[rev-vdW-DF2] a 3-atom Mn cluster on α-cristobalite SiO2(101) with 2.4 OSiMe3 and 2.4 OH per nm², lowest form found, unreacted with the surface (remark: the same calculation in r2SCAN+rVV10 missed its lab check; may include a change of the surface itself; an atom lies within the surface; rests on an intact structure that is metastable against reacting with the surface; its magnetic state differs between methods): average energy per atom needed to remove all atoms of the cluster from the surface to vacuum as free atoms = 0.97 eV
[rev-vdW-DF2] a 4-atom Sn cluster on monolayer 1T-HfS2, lowest form found, unreacted with the surface (remark: the same calculation in r2SCAN+rVV10 missed its lab check; the program warned about an electronic state): average energy per atom needed to remove all atoms of the cluster from the surface to vacuum as free atoms = 2.72 eV
[PBEsol] Nb_6 cluster on a 1T-PtSe2 monolayer, lowest-energy isomer identified, without surface reaction (remark: the same calculation in r2SCAN+rVV10 missed its lab check; a much lower form may have been missed; a larger cell may hold a lower, longer shape; rests on an intact structure that is metastable against reacting with the surface; the program warned about an electronic state; the flat form isn't level): average energy per atom needed to remove all atoms of the cluster from the surface to vacuum as free atoms = 5.68 eV
[HSE06+D3(BJ)//r²SCAN+rVV10] Fe 6-mer on clean Si(100) reconstructed p(2×2) with buckled dimers, lowest-energy isomer identified, without surface reaction (remark: the same calculation in r2SCAN+rVV10 missed its lab check; an atom lies within the surface; the lowest form lies wholly beneath the top layer; another search's cluster is lower in this method; a larger cell may hold a lower, longer shape; the program warned about an electronic state; its magnetic state differs between methods; the flat form isn't level): average energy per atom needed to remove all atoms of the cluster from the surface to vacuum as free atoms = 2.82 eV